- intermediate in the aqueous cleavage of the Si-N bond of Si(CH3)(OH)2-NHSiH3 (a cluster model of SiCN) by HF with HCl, 3 further explicit waters, etchant at 1 mol/L, its parts already together, associative path; at this point: adduct: ωB97M-V/SMD//B3LYP-D4 Si(central)–N(leaving) Wiberg index 0.35, IAO partial charge of the central Si 1.81 e, IAO partial charge of the leaving nitrogen atom -0.95 e, new-bond Si–F Wiberg index 0.51
- second intermediate in the aqueous cleavage of the Si-N bond of Si(OSi(OH)3)(OH)2-NHSiH3 (a cluster model of nitride with silica on it) by F⁻ with NH4⁺, 3 further explicit waters, etchant at 1 mol/L, its parts already together, associative path; at this point: adduct: ωB97M-V/SMD//B3LYP-D4 Si(central)–N(leaving) Wiberg index 0.42, IAO partial charge of the central Si 1.90 e, IAO partial charge of the leaving nitrogen atom -0.94 e, new-bond Si–F Wiberg index 0.49
- second transition state of HF₂⁻-induced Si-N bond cleavage, with NH₄⁺ present, in the SiCN cluster model Si(CH₃)(NH₂)₂-NHSiH₃ in aqueous solution, 3 further explicit waters, etchant at 1 mol/L, its parts already together, associative path; at this point: H transfer: ωB97M-V/SMD//B3LYP-D4 Si(central)–N(leaving) Wiberg index 0.80, IAO partial charge of the central Si 1.72 e, IAO partial charge of the leaving nitrogen atom -1.17 e
- third transition state in the aqueous cleavage of the Si-N bond of Si(NH2)F2-NHSiH3 (a cluster model of silicon nitride) by HO2⁻ (keeping its O-O bond), 3 further explicit waters, etchant at 1 mol/L, associative path; at this point: Si-O forms and 2 H transfers: ωB97M-V/SMD//B3LYP-D4 Si(central)–N(leaving) Wiberg index 0.67, IAO partial charge of the central Si 1.84 e, IAO partial charge of the leaving nitrogen atom -1.18 e, Si-O Wiberg bond order (forming bond) 0.35
- first activated complex in the rupture of the Si–N bond of Si(OH)₃–NH₂ (a cluster mimicking silicon nitride) by HF₂⁻ in aqueous medium, 6 further explicit waters, etchant at 1 mol/L, associative path; at this point: Si-F forms: ωB97M-V/SMD//B3LYP-D4 Si(central)–N(leaving) Wiberg index 0.51, IAO partial charge of the central Si 1.90 e, IAO partial charge of the leaving nitrogen atom -0.79 e, Si-F Wiberg bond order (forming bond) 0.15